{"formula": "RuPt₆Ni", "sg": "No. 123", "xc": "HSE12s", "remark": "doubtful", "atomic volume [A^3/atom]": 14.8}
{"formula": "Cs2KSnOF5", "sg": "I4mm", "case": "-1.6% uniaxial strain along [110]", "xc": "r2SCAN", "E(ε) − E(0) [meV/atom]": 1.342, "uniaxial stress σ (positive in tension) [GPa]": -1.167}
{"formula": "MgB₂S₄", "sg": "No. 87", "xc": "SevenNet-l3i5 (machine-learned potential)", "atomic volume [A^3/atom]": 17.3}
{"formula": "LaCrH₆", "sg": "No. 166", "xc": "r2SCAN+rVV10", "remark": "not the ground state", "directional harmonic mean hole mass ⟨1/mh*⟩⁻¹ [m₀]": 0.370, "maximum local spin moment [μB]": 2.146}
{"formula": "Be₃CdS₄", "sg": "No. 215", "xc": "PET-OMat-S (machine-learned potential)", "atomic volume [A^3/atom]": 17.1}
{"formula": "RuPN", "sg": "No. 31", "case": "Pmn21-ordered", "xc": "HSE06", "computed band gap Eg [eV]": 0.53}
{"formula": "CuAu-ordered copper indium sulfide", "sg": "No. 115", "case": "+1.6% isotropic strain within the (001) plane", "measured": "unstrained CuInS2 (I-42d): band gap = 1.53 eV (bulk)", "xc": "HSE06", "computed band gap Eg [eV]": 1.12}
{"formula": "In₇P₂As₃Sb₂", "sg": "No. 160", "case": "uniaxially strained by +1.5% along [0001]", "xc": "r2SCAN", "E(ε) − E(0) [meV/atom]": 1.883, "uniaxial stress σ (positive in tension) [GPa]": 1.375}
{"formula": "europium disilicide", "sg": "No. 141", "measured": "density = 5.5 g/cm³, a = 4.304, c = 13.65 Å (α-ThSi2 type, high-pressure high-temperature synthesised form, X-ray diffraction)", "xc": "PBEsol", "crystallographic density Dx [g/cm³]": 5.885, "average nearest-neighbor distance [Å]": 2.559, "cell parameter a [Å]": 4.140, "lattice parameter c [Å]": 13.71, "mean distance between the europium site and the 12 closest atoms [Å]": 3.123}
{"formula": "PbS", "sg": "R3m", "measured": "PbS (rock salt, Fm-3m): density = 7.6 g/cm³ (300 K)", "xc": "r2SCAN", "crystallographic density Dx [g/cm³]": 6.237, "average nearest-neighbor distance [Å]": 2.797, "cell parameter a [Å]": 4.997, "lattice parameter c [Å]": 26.51, "mean distance between the lead site and the 4 closest atoms [Å]": 2.868}
{"formula": "full-Heusler FeCo₂Ga", "case": "at a pressure of 6 GPa", "xc": "BEEF-vdW", "DOS within ~0.2 eV of EF [states/eV per atom]": 0.262, "average vF [10⁵ m/s]": 6.354, "spin polarization near the Fermi level [%]": 60.22, "maximum local spin moment [μB]": 2.754}
{"formula": "ReTi₂S₂Se₄", "sg": "No. 156", "xc": "r2SCAN+rVV10", "DOS within ~0.2 eV of EF [states/eV per atom]": 0.396}